r2SCAN predicts that TbTiSi in #129 (temperature: 300) has a share of the heat-carrying phonons' scattering that is by four-phonon collisions at 300 K by the Boltzmann equation in r2SCAN of 2.8 % and a free path beyond which half of the heat is carried at 300 K by the Boltzmann equation in r2SCAN of 206.9 nm.